Computed values

Calculations on phosphorus substituting for sulfur (PS) (site 1 of 3) in Mo1 S3 Se1 Ta1 [P3m1, No. 156] (1 in 12) with r²SCAN+D3(BJ) yield a substitution energy of 2.24 eV.